Simulation summary

| compound | space group | system | method | result |
|---|---|---|---|---|
| Ba3Si6O12N2 | P-3, trigonal | (11-21) face, top layer N, then SiO, from the bulk band edges | HSE06 | CBM depth below vacuum 1.2 eV |
| BaHfN2 | P4/nmm | O on N's site, site 2c at 0.25 0.25 0.68 | HSE06 | (+/0) level relative to the valence band maximum 2.29 eV; (+/0) level's depth below the conduction band minimum 0.00 eV |